DFT results

Compound & Space group & Method & Mean atomic volume [Å3/atom] \\
\hline
Zr$_{15}$C$_{13}$O$_{4}$ & P$\bar{3}$m1, No. 164 & DFT-r2SCAN & 13.1 \\